Simulation summary

When a B monovacancy complexed with the H interstitial in BN (space group F-43m) (charge +1, spin 3/2, about C3v symmetry, nucleus: B with 4 N at 1.55 to 1.56 Å, 3.12 Å from the atom with the most spin, mean of 3 alike) is calculated with r²SCAN on HSE06 geometries (remark: a state with opposed spins is lower; not HSE06's ground state; in a test radical the isotropic part was over 25% off the all-electron value), the isotropic ¹¹B hyperfine coupling a is -1.30 MHz and the axial ¹¹B hyperfine coupling b (A∥ = a + 2b) is 0.44 MHz.